First-principles data

| crystal | symmetry | system | method | remark | result |
|---|---|---|---|---|---|
| (11-20)-oriented rhombohedral Al₃Cu₄ surface | R3m | d_slab = 5.4 Å | hybrid DFT (HSE06) | doubtful: it includes the strain energy of another functional's geometry | surface energy 1.2 J/m2 |
| (11-20)-oriented hexagonal B₃Ir surface | P-6m2 | d_slab = 4.4 Å | DFT-PBEsol | - | work function Φ 5.4 eV |